LDA gives AuC2N3 [Cmcm] a mean atomic volume of 12.4 Å3/atom.
GGA-PBEsol gives C6CoCs2N6Na [Fm-3m] (+1.2% biaxial strain parallel to (001)) an E(ε) − E(0) of 0.805 meV/atom and a mean biaxial stress (tension positive) of 0.656 GPa.
PET-MAD-S 1.6 (machine-learned potential) gives InPd3Zn2 [P4/mmm] (uniaxial strain ∥ [100]: -2.4%) a mean atomic volume of 15.1 Å3/atom.
HSE gives Cu8ScSi8U3 [I4mm] ((001) in-plane biaxial strain of +4.5%, no out-of-plane cell relaxation) a net magnetization of 0.33 μ_B/atom.
OFR2 gives Al2Ta [Fddd] (remark: doubtful: it includes the strain energy of another functional's geometry) a formation energy of -0.09 eV atom⁻¹.
GGA-PBEsol gives Cd2HgMg3Te6 [Cm] (uniaxial strain ∥ [100]: +1.5%) a hole effective mass (harmonic mean over directions) of 0.273 mₑ, an E(ε) − E(0) of 0.805 meV/atom and a tension-positive uniaxial stress of 0.532 GPa.
HSE gives PbMn2S6 [P-31m] (remark: not the ground state) a calculated band-gap energy of 0.00 eV.
SevenNet-0 (machine-learned potential) predicts that Fe3Mn8Nb [P3m1] has a lowest optical phonon frequency at Γ (imaginary shown as negative) of 57.82 cm^-1.
GGA-PBEsol gives BaIO6Sc [P312] an electron band mass of 0.66 mₑ.
HSE06+D3 gives C4H5BrClN3 [P-1] (+3% biaxial strain in the (001) plane) a calculated lowest direct band-gap energy E_dir of 3.670 eV, a hole effective mass (harmonic mean over directions) of 2.459 mₑ, an E(ε) − E(0) of 0.343 meV/atom and a mean biaxial stress (tension positive) of 0.355 GPa.
HSE predicts that Cu2Na2PRb2Sb [Pm] has a calculated lowest direct band-gap energy E_dir of 1.400 eV and a median of the optical transition energies of 3.810 eV.
r²SCAN predicts that a sheet of Hf4Se3Te5 has a cell length a of 3.917 angstrom, a b lattice parameter of 13.55 angstrom, a nearest-neighbor distance averaged over all atoms of 2.757 angstrom, a thickness t measured between outermost atomic centres of 3.642 angstrom, a min. Se–1NN distance of 2.662 angstrom and a longest Se bond length in the first coordination shell of 2.674 angstrom.
optPBE-vdW gives Ge3O6Sn [R3] a formation energy of -1.56 eV atom⁻¹.
r²SCAN gives Ge6Se5 [C2/m] a calculated band-gap energy of 0.00 eV.
GGA-PBEsol predicts that AlNiRu2 [Fm-3m] (remark: without LO-TO splitting) has a highest phonon wavenumber at q = 0 (without LO–TO splitting) of 350 cm^-1.
WC predicts that CdSeTe2Zn2 [P3m1] (remark: doubtful: the gap is so narrow that the bands may be crossed or inverted) has a calculated lowest direct band-gap energy E_dir of 0.111 eV.
GGA-PBEsol gives MnS2Te [R-3m] (+1% biaxial strain parallel to (0001)) (remark: doubtful) a magneto-crystalline anisotropy energy per atom (positive values indicate an easy axis) of -0.137 meV/atom.
rev-vdW-DF2 gives Cu2MoCl6 [R-3] a mean atomic volume of 21.6 Å3/atom.
HSE06+D3 gives C6H11Cl3O2 [P21/c] (at 4 GPa) a longest O bond length in the first coordination shell of 0.995 angstrom and a ΔV/V_0 of -17.07 %.
rVV10+U predicts that U3O8 [P-31m] has a maximum spin magnetic moment on a single atom of 0.907 μB and a total-energy difference E − E_Cmmm of 252.6 meV/atom.
r2SCAN+SOC predicts that Mg3Se7Zn4 [R3m] has a hole effective mass (harmonic mean over directions) of 0.409 mₑ.
r²SCAN predicts that FeH6Yb2 [Fm-3m] (remark: 4f levels left out) has a median of the optical transition energies of 7.994 eV.
HSE predicts that PrRbSe2 [R-3m] (at p = 1.5 GPa) has a calculated band-gap energy of 0.00 eV.
TM predicts that C18H10Cl2O2S2 [P2_1/c] (remark: doubtful: it includes the strain energy of another functional's geometry) has a formation energy of -0.14 eV atom⁻¹.
vdW-DF2 gives Hf2IrO8Ti [C2/m] (remark: doubtful: it includes the strain energy of another functional's geometry) a formation energy of -2.97 eV atom⁻¹.
HSE gives MgCu2ZnO4 [Pmm2] (on the lattice of MgSn2ZnO4) a net magnetization of 0.25 μ_B/atom.
r²SCAN predicts that Cd2Mn2SSe3 [P1] (under uniaxial strain of +2.4% in the [001] direction, other dimensions fixed) has an electron band mass of 0.19 mₑ.
mBJ predicts that hexagonal diamond silicon [P6_3/mmc] ([11-20], [0001] shear strain component = +0.75%) has a calculated lowest direct band-gap energy E_dir of 1.732 eV. In the lab, unstrained Si (diamond, Fd-3m) shows a smallest direct gap of 3.4 eV (approximate).
r²SCAN gives CrMnO8Sb2 [Cmmm] a formation energy of -1.90 eV atom⁻¹.
rev-vdW-DF2 predicts that Pt2Se10Sn3 [P-3m1] (-1% biaxial strain parallel to (0001)) has a calculated band-gap energy of 0.00 eV.
GGA-PBEsol predicts that IrV8 [I4/mmm] has a calculated band-gap energy of 0.00 eV.
SOGGA11 gives Cu4RuAl5 [P4/mmm] a mean density of states in a window of roughly ±0.2 eV centred on E_F of 0.227 states/eV per atom.